r²SCAN gives an O atom (bonded to 3 Ga; 2.97 Å from the defect) at an O vacancy holding one H (charge +1; as H on metal; the missing O was bonded to 4 Ga; nearest metals Ga at 1.9 Å, Ga at 2.2 Å, Ga at 2.3 Å, Ga at 2.5 Å and Ga at 3.3 Å) in amorphous In-Ga oxide (In:Ga = 1:5) (remark: not checked against measurements; a learned potential made the glass; without the cell's charged background, about 0.2 eV higher per unit of positive charge; with the core hole its sign may differ) an O 1s binding energy shift without final-state effects, relative to the O average in the defect-free film of 0.36 eV and an initial-state ΔBE(O 1s) vs. the same atom without the defect of -0.19 eV.

optB86b-vdW on r2SCAN geometries predicts that vacancy-assisted Be migration in WC (tungsten carbide) in P-6m2, #187 (substitutional on the C site, paired with a C vacancy, chemical potentials limited by the elemental phases or spontaneous vacancy formation, competing compounds neglected) (remark: the same calculation in r2SCAN missed its lab check; diffusion in real samples may be far faster) has a W-rich activation energy for diffusion via equilibrium vacancies of 4.82 eV and a C-rich activation energy for diffusion via equilibrium vacancies of 5.31 eV.

r2SCAN+rVV10//rev-vdW-DF2 predicts that the reaction 1/2 [ScCl3]2(g) + 12 Al(CH3)2Cl(g) → Al3Sc(s) + 6 Al(CH3)Cl2(g) + 3 AlCl(g) + 18 CH3(g) (remark: this method missed its lab check, putting depositions too far uphill) has an electronic energy change of the reaction, ΔE of 36.17 eV, a reaction free energy at 200 °C with each gas at 1 bar of 25.57 eV, a reaction free energy at 300 °C with each gas at 1 bar of 23.72 eV and a reaction free energy at 400 °C with each gas at 1 bar of 21.89 eV.

G0W0@ωB97X-D3(BJ)//ωB97X-D3(BJ) gives gaseous GeH3(SiMe3) (name: (trimethylsilyl)germane) (remark: not checked against measurements) an IE of occupied level 9, numbered from the top with degenerate levels merged of 22.2 eV and an IE of occupied level 10, numbered from the top with degenerate levels merged of 23.1 eV.

DD-r2SCAN gives a H interstitial defect neighboring an Y-for-Zr substitution (H<sub>i</sub>–Y<sub>Zr</sub>) in ordered Hf<sub>0.5</sub>Zr<sub>0.5</sub>O<sub>2</sub> in Pc, #7 (net magnetization 1 μB (q = -1), 0 μB (q = -2), metastable geometry for q = -1) (remark: one charge is never the lowest (negative U); the host also self-traps holes; such values missed their lab check) an emission linewidth at 0 K for hole capture by the -2 charge state of 0.51 eV.

RPBE gives an As dangling bond backed by one As atom, one Ga atom and one In atom near the Al<sub>2</sub>O<sub>3</sub> interface with the As-terminated (001) face of In<sub>0.5</sub>Ga<sub>0.5</sub>As (1.4 Å into the In0.5Ga0.5As from interface 2, the lower As-terminated (001) face of In0.5Ga0.5As against Al2O3, total charge 0, reaction: As-H + H′2 → As-H′ + HH′) (remark: one path at one site in one model; an end point may not be fully relaxed; not checked against measurements) a final-state energy E<sub>FS</sub> measured from the neutral passivated site and gas-phase H<sub>2</sub> at infinite separation of 0.47 eV.

r2SCAN on PBEsol geometries predicts that structurally amorphous Ti<sub>45</sub>Al<sub>30</sub>N<sub>25</sub> (melt-and-quench method) (remark: a learned potential made the glass) has a Fermi-level density of states of 0.52 states/(eV atom).

rev-vdW-DF2 predicts that SiH3CH3 adsorbed on Si-terminated tetragonal MoSi2(112) precovered with 5.6 I per nm² (1.24 nm² cell) (remark: the surface itself rearranges; the search may have missed a lower arrangement of the layer) has a net atoms-in-molecules (AIM) charge of the adsorbate of -0.03 e, a ΔΦ (after minus before adsorption) of -0.03 eV and a top harmonic vibrational frequency of the adsorbed species of 3021 1/cm.

RPBE predicts that O in fcc Ir: grain-boundary diffusion, Σ9 (114)[1-10] symmetric tilt (remark: the same calculation in r2SCAN missed its lab check) has a segregation energy from the Ir lattice interior, most stable bulk site as reference (negative = stable segregation) of -1.37 eV.

LAK on r2SCAN geometries gives an O atom (bonded to 2 In and 2 Zn; 2.89 Å from the defect) at an O vacancy holding one H (charge -1; as H on metal; the missing O was bonded to 2 In and 2 Zn; nearest metals Zn at 1.9 Å, In at 2.1 Å, In at 2.3 Å, Zn at 2.7 Å and Zn at 3.2 Å) in non-crystalline In-Zn oxide of metal composition In:Zn = 1:2 (remark: such values missed their lab check; a learned potential made the glass; it may ionize in a larger cell; metals trap two of the electrons, and in HSE06 such forms are almost never as stable as charge +1) a nuclear quadrupole coupling constant C_Q of ¹⁷O of -1.24 MHz.

PBEsol gives Ca/Hf co-doped SrTiO<sub>3</sub> perovskite (2 Ca replacing Sr and 2 Hf replacing Ti per 8 f.u.) (single SQS, zero stress, space group P1) (remark: not checked against measurements) a highest optic-mode wavenumber at the Brillouin-zone centre (cell of 40 atoms, LO–TO splitting omitted) of 830 1/cm.

PBEsol ΔSCF on HSE06 geometries predicts that an N atom (bonded to 1 Ge at 1.87 Å and 3 Ga at 1.97 to 2.02 Å; bonded to the added Ge; 1.4 Å into the GaN from the interface at the Ga face (0001) of GaN) at a Ga dangling bond (backed by three N) with Ge in place of the Ga (charge +1; spin moment 1 μB; 0.7 Å into the GaN from the interface at the Ga face (0001) of GaN) in a stack of SiO<sub>2</sub> on polar GaN surfaces (remark: atoms' shifts narrowly missed their lab check; one small model of the interface; the mean of any spin-split line) has a ΔBE (N 1s, same atom, with defect minus without) of 0.89 eV.

RPBE on rescaled r2SCAN geometries predicts that vacancy-trapped fluorine in Os (osmium) in P6<sub>3</sub>/mmc, #194 (F in 3-fold Os coordination) (remark: not checked against measurements) has a binding energy of interstitial fluorine to the vacancy excluding ZPE (positive for attraction) of 5.24 eV and an E<sub>b</sub>(F–vacancy) for interstitial F (positive = bound, incl. r²SCAN ZPE) of 5.29 eV.

HSE06 on r2SCAN geometries gives an O atom (bonded to 3 In and 1 Zn; to 4 In without the defect; 3.03 Å from the defect) at an O vacancy (charge +2; the missing O was bonded to 4 In; nearest metals In at 2.4 Å, In at 2.4 Å, In at 2.7 Å, In at 2.9 Å and Zn at 3.6 Å) in non-crystalline In-Zn oxide of metal composition In:Zn = 2:1 (remark: such values missed their lab check; a learned potential made the glass) a nuclear quadrupole coupling constant C_Q of ¹⁷O of -2.98 MHz.

HSE06 on r2SCAN geometries predicts that an O atom (bonded to 2 Ga and 1 Zn; 2.94 Å from the defect) at an O vacancy holding one H (charge +1; as H on metal; the missing O was bonded to 1 In, 1 Ga and 1 Zn; nearest metals Zn at 1.8 Å, In at 2.0 Å, Ga at 2.5 Å, Ga at 3.3 Å and In at 3.7 Å) in InGaZnO<sub>4</sub> (amorphous, quench rate = 3 K/ps) (remark: such values missed their lab check; a learned potential made the glass) has a nuclear quadrupole coupling constant C_Q of ¹⁷O of -4.90 MHz.

harmonic transition-state theory on r2SCAN+rVV10//rev-vdW-DF2 predicts that the reaction Al(CH3CH(CH2)CH3)(dmap)* → Al(dmap)* + CH3CH(CH2)CH3* on Al-terminated NiAl(100) (dmap: 1-dimethylamino-2-propoxide) (remark: the same calculation in rev-vdW-DF2 missed its lab check on barriers; the saddle has no imaginary mode on a rigid slab) has a log10(k<sub>1</sub>/s⁻¹), forward step, T = 200 °C of 6.7, a log10(k<sub>1</sub>/s⁻¹), forward step, T = 300 °C of 7.6, a log10(k<sub>1</sub>/s⁻¹), forward step, T = 400 °C of 8.3 and a log10(k<sub>rev</sub>/s⁻¹) at 300 °C, per site at unit coverages of 4.4.

ωB97X-D3(BJ) predicts that the transition state of the gas-phase ligand exchange SiH(N(CH3)2)3 + Si2H6 → SiH2(N(CH3)2)2 + CH3N(CH3)SiH2SiH3 (singlet-state reaction) has a bond-breaking Si···N distance of 1.85 angstrom, a bond order (Mayer) of the Si–N bond undergoing cleavage of 0.78, a bond-breaking Si···H distance of 1.61 angstrom, a bond order (Mayer) of the Si–H bond undergoing cleavage of 0.60, a forming Si–H bond length of 1.88 angstrom and a Mayer's bond order for the nascent silicon-hydrogen bond of 0.26.

r2SCAN+rVV10 predicts that a freestanding (100)-oriented Hf<sub>0.5</sub>Zr<sub>0.5</sub>O<sub>2</sub> thin film 6 cation layers thick, cut from the ferroelectric orthorhombic Pca2_1 phase (polar axis ∥ c, Hf–Zr alternating planes, 1×2 cell, bare, 2 Ga on Hf and 1 V_O per 51 Å² cell, dopants one cation layer beneath the surface at the lower-vacuum-level face (as found before doping)) (remark: not checked against measurements; the doped film is only metastable) has a mean doping-induced bond-vector change in cation layer 1 from the face with the higher pre-doping vacuum level of 0.06 angstrom, a mean doping-induced bond-vector change in cation layer 2 from the face with the higher pre-doping vacuum level of 0.09 angstrom, a mean doping-induced bond-vector change in cation layer 3 from the face with the higher pre-doping vacuum level of 0.22 angstrom, a mean doping-induced bond-vector change in cation layer 4 from the face with the higher pre-doping vacuum level of 0.66 angstrom, a mean doping-induced bond-vector change in cation layer 5 from the face with the higher pre-doping vacuum level of 0.74 angstrom and a mean doping-induced bond-vector change in cation layer 6 from the face with the higher pre-doping vacuum level of 0.61 angstrom.

binary-encounter-Bethe (BEB) theory on G0W0 levels//ωB97X-D3(BJ) predicts that gaseous BaF2 (name: barium difluoride) (remark: not checked against measurements; too low, as an outer core shell is left out) has a total EI cross section (100 eV) of 6.38 Å², a total EI cross section (200 eV) of 5.45 Å², a total EI cross section (500 eV) of 3.43 Å² and a total EI cross section (1000 eV) of 2.14 Å².

TASK on r2SCAN geometries gives P-site-doped GaP (F-43m) with 7.7×10²⁰ O atoms per cm³ (3.12% of that sublattice) (neutral dopants in a periodic supercell, undoped r2SCAN lattice parameters, without SOC) (remark: not checked against measurements; one dopant per cell can't show mixed charge states) a ratio of free-carrier concentration in the host bands to dopant concentration of 0.00.

BEEF-vdW on rev-vdW-DF2 geometries predicts that an ordered monolayer of the carboxylic acid C19H38O2 (R-COOH → RCOO* + H*, R = octadecyl, H* on a surface anion) on clean β-Ga<sub>2</sub>O<sub>3</sub>(010) (3-molecule cell, 4.37 molecules/nm²) (remark: not checked against measurements; the uncoated surface has a lower, rebuilt form) has a grafting energy per molecule from the vapour onto the ungrafted surface (favourable when negative) of -3.31 eV.

r²SCAN gives a near-interface P vacancy, Al<sub>2</sub>O<sub>3</sub> on In-terminated (001) InP (8.0 Å from interface 1 toward the InP bulk, top cation-terminated (001) InP/Al<sub>2</sub>O<sub>3</sub> boundary, bonds to 4 In) (remark: one site in one model; shallow levels aren't counted) a charge state with minimum formation energy at the InP VBM of 1 e and a stable charge state at the CBM of InP of -1 e.

r2SCAN+rVV10 gives the reaction GeH3C4H9(g) → GeH2C4H9* + H* (dissociative adsorption) at facing atoms of two dimer rows (bare Si and bare Si) on clean Si(001) 2×1 (slab model with a 2.36 nm² lateral cell) a d_Ge-Si (new bond, final state) of 2.39 angstrom and a d_H-Si (new bond, final state) of 1.50 angstrom.

r2SCAN+rVV10 with HSE06 band edges predicts that a Sn-for-Sb substitution (Sn<sub>Sb</sub>) in ordered AlSb<sub>0.75</sub>As<sub>0.25</sub> in P-43m, #215 (alloy with ordered site occupancies) (remark: a further charge may be stable; this method missed its lab check) has a highest stable charge state of 0.00 e and a lowest stable charge state of -1 e.